[scalar-relativistic r²SCAN] single gas-phase pair of neutral Cs and Hf atoms, lowest electronic state found, head-on collision, vs. center-of-mass energy (remark: not checked against measurements; lacks spin-orbit coupling, which matters here): distance of closest approach (at 1 eV) = 2.424 Å, distance of closest approach (at 3 eV) = 2.200 Å, distance of closest approach (at 10 eV) = 1.901 Å, distance of closest approach (at 30 eV) = 1.610 Å, distance of closest approach (at 100 eV) = 1.285 Å